PdCuGaO4 (Imma, no. 74) by PBEsol0 => calculated widest gap near the Fermi level 1.452 eV, calculated gap between filled and empty levels 1.452 eV
Co3PtNi3 (P63/m), (10-10) surface, 11.5 Å film by r²SCAN => surface energy 2.33 J/m²